LC-ωPBE-D3(BJ)/SMD//B3LYP-D4 gives the aqueous oxidation of the Ge-Ge bond of GeH(GeH3)(OH)-GeH3 (a cluster model of germanium) by peracetic acid with HF (3 further explicit waters, etchant at 1 mol/L, its parts already together, multistep oxidation) (remark: this method missed its lab check; the change with temperature is unreliable; B3LYP-D4 and ωB97M-V disagree, so the saddle may be misplaced; ωB97M-V's barriers for Ge and SiGe are far above those from measured etch rates) a log10 of the reaction rate per bond in 1/s from the Eyring equation at 80 °C with the preassociated etchant complex at 1 M of -8.3.